DFT results

| crystal | space group | case | theory | remark | result |
|---|---|---|---|---|---|
| La3LuAl4O12 | Im-3m | - | HISS | - | hole mass (harmonic mean over directions) 0.807 m_e |
| Pd2CuSn4 | R-3m | (0001) slab, 9.0 Å slab | HSE06 hybrid DFT | - | work function 4.2 eV |
| Au5Cu | Cmmm | (1 0 0) slab, 9.8 Å slab | r2SCAN meta-GGA | - | surface energy 1.2 J/m² |
| Sn2BO3Br | P321 | - | HSE06 hybrid DFT | - | mean electron mass 0.76 electron masses |
| Zn2SbPI2 | Pm | - | HSE06+D3(BJ) | - | calculated band gap 0.8 eV |
| Mn2Ag2AlS6 | C2/m | - | HSEsol | - | calculated band gap 0.0 eV |
| Zr2Ni2Sn | P42/mnm | - | r²SCAN+rVV10 | - | calculated band gap 0.0 eV |
| lutetium scandate | Pnma | (1 0 0) slab, 8.4 Å slab | r²SCAN+rVV10 | - | surface energy 1.7 J/m² |
| Ti2MnFe | P4/mmm | - | DFT (PBEsol) | - | elastic constant C12 117.9 GPa; elastic constant C13 109.6 GPa; elastic constant C33 378.3 GPa; elastic constant C44 67.49 GPa; largest spin moment on one atom 0.622 μB; Poisson's ratio (Hill average) 0.308 |
| delta-strontium metasilicate | - | iron substitutional on silicon (site 3 of 3), on 1 of 6 sublattice sites | HLE17 | doubtful: the run may have ended in a false, metastable or unconverged electronic or spin state | net spin moment of the cell 0.000 μB; largest spin moment on one atom 0.071 μB |
| Cd3Ga2HfO8 | P1 | copper substitutional on cadmium (site 3 of 3), on 1 of 6 sublattice sites | HSE06 hybrid DFT | - | substitution energy 1.0 eV |
| PdCu2Sn2 | P-6m2 | - | r2SCAN meta-GGA | - | energy of formation -0.1 eV per atom |